Simulation summary

- free-standing (101) slab of tetragonal (P42/nmc) HfO2 with 6 cation layers, indexing cell: 3.6 × 3.6 × 5.2 Å, surfaces: bare, defects per 45 Å² cell: 1 Ba_Hf and 1 V_O, dopant position: second cation layer: r2SCAN on r2SCAN+rVV10 geometries (remark: not checked against measurements; the doped film is only metastable) solution energy (taking up rock-salt BaO and giving off monoclinic HfO2) 0.052 eV per Ba, doping-induced change in the vacuum level difference (dopant-side surface minus opposite surface) -0.59 eV